First-principles data

1. gas-phase abstraction Rh(EtCp)(cod) + H → Rh(cyclo[CH2CH2CHCHCH2CHCHCH])(EtCp) + H2, cod: 1,5-cyclooctadiene: ωB97X-D3(BJ) H-H distance (new bond in the second product) 0.76 Å, H-H Mayer bond order (new bond in the second product) 1.00
2. the transition state of the gas-phase protolysis SiH(N(CH3)2)3 + PH3 → CH3N(CH3)Si(N(CH3)2)(PH2)N(CH3)CH3 + H2, singlet path: ωB97X-D3(BJ) H-H distance (forming bond) 1.01 Å, H-H Mayer bond order (forming bond) 0.38
3. SiH2I2 + CH3CH(CH3)OH → SiHI2OCH(CH3)2 + H2 protolysis transition state in the gas phase, on the singlet potential energy surface: ωB97X-D3(BJ) H-H distance (forming bond) 1.13 Å, H-H Mayer bond order (forming bond) 0.36